SiHCl on Rh(111) was studied in rev-vdW-DF2, where its shortest Si-Rh distance (adsorbate Si, surface Rh) equals 2.29 Å, its shortest Cl-Rh distance (adsorbate Cl, surface Rh) equals 2.49 Å, its intra-adsorbate Si–H bond length equals 1.50 Å and its intra-adsorbate Si–Cl bond length equals 2.21 Å.
SiClF adsorbed on Si-terminated MnP-type RhSi(011) (axes b < a < c) was studied in rev-vdW-DF2, where its shortest Si-Rh distance (adsorbate Si, surface Rh) equals 2.33 Å, its intra-adsorbate F–Si bond length equals 1.61 Å and its intra-adsorbate Si–Cl bond length equals 2.09 Å.